Calculated properties

* trigonal InAl2P3 in No. 156, under uniaxial strain of -1% in the [1-100] direction: DFT (LDA) average volume per atom 21.7 Å³ per atom